Computed values

We ran GGA-PBEsol on an indium-on-silicon substitution (InSi) (next to 2 Mo, 6 Si and 4 Ti) in TiMoSi2 [Pmm2] (1-in-16 replacement) and found that its mean density of states in a window of roughly ±0.4 eV centred on E_F is 0.495 states/eV per atom. We ran GGA-PBEsol on a (001) film of Cu3Al2 (about 8 Å thick ({210} on the underlying cubic axes)) and found that its work function φ is 4.4 eV. We ran GGA-PBEsol on Sr3CaZn2N4 [Amm2] and found that its G_H is 38.72 GPa, its Young's modulus (Voigt–Reuss–Hill average) is 99.07 GPa, its highest zone-center phonon frequency of the computed cell is 679.3 cm⁻¹, its ΔH_mix relative to Ca2ZnN2 (I4/mmm) and Sr2ZnN2 (I4/mmm) is 19.21 meV atom⁻¹, its isotropic Poisson ratio (VRH) is 0.279 and its speed of sound (longitudinal, polycrystalline) is 5.284 km s⁻¹. We ran GFN1-xTB (tight binding) on SnSi7 [Pm] (-1% biaxial strain in the (001) plane ({10-10} of the parent hexagonal lattice)) and found that its computed energy of the lowest unoccupied state relative to the highest occupied state is 0.000 eV.